DFT results

According to HSE06, monoclinic BiBa5I5 (C2/m, no. 12) has a calculated band gap of 0.00 eV.
At the HSE06 level, CsHf2Br9 (P2/c) shows a calculated band gap of 4.12 eV.